DFT results

Sc4Zr2Co2N in C2/m, no. 12 by r²SCAN => volumetric mass density 5.13 g/cm³, cohesive energy of the solid 5.21 eV/atom, DOS at the Fermi level 0.623 per eV per atom